Calculated properties

According to rVV10, GaTe (R-3m) has a density of states N(E) averaged over approximately EF ± 0.2 eV of 0.039 states/eV per atom.

At the DFT (r2SCAN) level, MnFe2CoPt2 (P4mm) shows a magnetic moment per atom of 1.94 μ_B/atom.

At the hybrid DFT (HSE06) level, substitutional antimony on the tin site in CdZnSnSe4 (I-4) (substituted fraction x = 1/5) shows an a-axis lattice constant of 5.869 Å, a c of 11.37 Å, an average of the 4 shortest interatomic distances from the doping site of 2.637 Å and a lattice volume change on a per-atom basis of 0.727 %.

According to DFT (PBEsol), a neutral hydrogen interstitial in Y2ScGaN4 (C2/m) (32-atom supercell) has a computed maximum gap around the Fermi energy of 0.622 eV and a computed energy of the lowest unoccupied state relative to the highest occupied state of 0.000 eV.

According to DFT (PBEsol), the Rh2Pd7(10-10) surface (P-31m) (thickness t = 8.2 Å) has a work function of 4.84 eV.

According to hybrid DFT (HSE06), a neutral native rubidium interstitial in Rb3CoH6 (Fm-3m) (40-atom supercell) has a computed maximum gap around the Fermi energy of 3.742 eV and a computed energy of the lowest unoccupied state relative to the highest occupied state of 0.000 eV.

According to DFT-LDA, the (010) surface of Ag2CrGaF8 (Cmmm) (11.4 Å film) (remark: doubtful: it includes the strain energy of another functional's geometry) has a surface energy γ of 0.18 J/m².

At the hybrid DFT (HSE06) level, the Rb2MgCdF6(110) surface (Fm-3m) (thickness t = 6.0 Å) shows a computed bandgap energy of 5.35 eV.